Calculated properties

MgZrIrAl [F-43m] by r²SCAN -> total magnetic moment per atom 0.0 Bohr magnetons per atom
VAu5BeSb3 [Cm, #8] by r²SCAN+rVV10 -> total magnetic moment per atom 0.0 Bohr magnetons per atom
IrSbTe4 [P21/m] by r²SCAN+rVV10 -> total magnetic moment per atom 0.0 Bohr magnetons per atom
Sr3La2Sb4 [P63/mmc, #194] by r²SCAN -> total magnetic moment per atom 0.0 Bohr magnetons per atom
Zn2GeN2 [I41/amd, #141] by r²SCAN -> total magnetic moment per atom 0.0 Bohr magnetons per atom
NaFe4In5Mo6O32 [P1, #1] by r²SCAN+U (remark: the magnetic order is undecided) -> total magnetic moment per atom 0.0 Bohr magnetons per atom
Ti3Tc2Os2Sb2 [R-3m, #166] by r²SCAN -> total magnetic moment per atom 0.0 Bohr magnetons per atom
Ta2MoFe6 [R-3m, #166] by GGA-PBEsol (remark: the magnetic order is undecided) -> total magnetic moment per atom 0.2 Bohr magnetons per atom